We ran GGA-PBE on bismuth tantalum telluride (BiTaTe$_4$) in P$\bar{6}$m2 and found that its N(E) within ~0.2 eV of E$_F$ is 0.856 states/eV per atom.